DFT results

When the reaction [C8H17O3P]H* + Hf(NMe2)4 → [C8H17O3P]Hf(NMe2)3* + HNMe2 (Hf(NMe2)4 = tetrakis(dimethylamido)hafnium) at a full inhibitor layer of octylphosphonic acid (bound by OctPO3H2 + OH* → PC8H18O3* + H2O; 4.1 per nm²) on a-SiO2 slab with 4.1 surface OH per nm² (1.45 nm² surface unit cell) is calculated with HSE06-D3(BJ)//r2SCAN+rVV10 (remark: not checked against measurements; a product has no bond to the surface, and might desorb; one patch of a glass that a learned potential made; other bonds change too; the slab has a lower form), the overall reaction energy, separated reactants to separated products is -0.52 eV.
When the reaction C8H18O3P* + H2O → OctPO3H2 + OH* at a full inhibitor layer of octylphosphonic acid (bound by OctPO3H2 + OH* → PC8H17O3* + H* + H2O; 5.0 per nm²) on a-HfO2 slab with 6.7 surface OH per nm² (1.19 nm² surface unit cell) is calculated with rev-vdW-DF2//r2SCAN+rVV10 (remark: r2SCAN+rVV10 missed its lab check on layers' densities and losses; one patch of a glass that a learned potential made; other bonds change too), the reaction energy before product desorption, relative to the separated reactants is 0.17 eV, the overall reaction energy, separated reactants to separated products is 1.44 eV and the reaction energy for desorption of the gaseous product is 1.27 eV.
When the reaction RuO4 → RuO3* + O* at a full inhibitor layer of methanesulfonic acid (bound by MeSO3H → CH3SO3* + ½ H2; 5.6 per nm²), less one molecule per cell, on bare TiN(100) surface (1.78 nm² surface unit cell) is calculated with r2SCAN+rVV10 (remark: not checked against measurements), the reaction energy before product desorption, relative to the separated reactants is -3.01 eV.
When the reaction Si2Cl6 → Si2Cl5* + Cl* at a full inhibitor layer of aniline (bound by aniline → C6H6N* + ½ H2; 5.4 per nm²), less one molecule per cell, on bare Cu(111) (1.48 nm² cell) is calculated with r2SCAN+rVV10 (remark: not checked against measurements; the inhibitors move aside, over an unknown barrier), the reaction energy before product desorption, relative to the separated reactants is 1.17 eV.
We ran optB88-vdW//r2SCAN+rVV10 on the reaction AlCl3 → AlCl2* + Cl* at a full inhibitor layer of butanethiol (bound by BuSH → C4H9S* + ½ H2; 6.1 per nm²), less one molecule per cell, on clean W(110) (1.48 nm² surface unit cell) (remark: not checked against measurements; the inhibitors move aside, over an unknown barrier; the reference layer relaxed to a lower form) and found that its reaction energy before product desorption, relative to the separated reactants is -1.47 eV.